Computed values

Compound	Symmetry	Case	Functional	Result
YMgPb	I4/mmm	(110) surface plane	PBE	surface energy 0.83 J/m^2
Ba2YAsO6	Fm-3m	-	r2SCAN	mass density 6.45 g/cm³; E_coh per atom 5.65 eV per atom
CsZnSb	P63/mmc	-	r2SCAN+rVV10	net magnetic moment μ 0.00 μB per atom
WSe2:Nb (40% MoSe2, [Nb] = 10^20.6 cm⁻³, growth temperature 1100 °C, anion share 0.65)	-	-	HSE06 defect energies with mass action	common logarithm of the number of holes per cubic centimeter 20.60; thermodynamic supersaturation -0.266 eV
Pa3O4N2Br	R-3m	(0001) surface plane	PBE	E_vac − E_VBM 6.92 eV
IrBe	Cmcm	-	PBE	net magnetic moment μ 0.00 μB per atom
Si: silicon with 1 C, 1 F and 1 H added, and 2 Si removed, structure eb413d	-	-	PBEsol	E − E_initial -0.09 eV
Rb5GdO4	P21/m	-	r2SCAN	mean atomic volume 23.1 Å^3/atom
EuAg5Cd	I-4m2	(110) surface	r2SCAN	Ea(H2* dissociation, r2SCAN) 0.66 eV; H2 dissociation barrier starting from the gas-phase molecule at the r2SCAN level 0.55 eV; final-state energy for H2 dissociation onto adjacent sites (r2SCAN) -0.50 eV; transition-state energy ETS for dissociative adsorption of H2 (r²SCAN) 0.55 eV; H2 adsorption energy ΔE_ads in the molecular state from r2SCAN -0.11 eV
Pt/Ru/Ir(111) at +2% strain, 50 °C	-	-	RPBE harmonic vibrations	C–O stretching wavenumber of CO adsorbed at a top site 2059 cm-1
lead(II) iodate	P-3	-	r2SCAN+rVV10	electron density-of-states effective mass 3.75 mₑ; m*e along the lightest axis 0.66 mₑ; heaviest principal electron mass 1.50 mₑ; energy of the next band above the CBM at the same k-point, relative to the CBM 0.70 eV; hole DOS mass 1.36 mₑ; hole effective mass in the lightest direction 0.58 mₑ
CsTl2I3	Immm	-	HSE06	computed band gap Eg 2.78 eV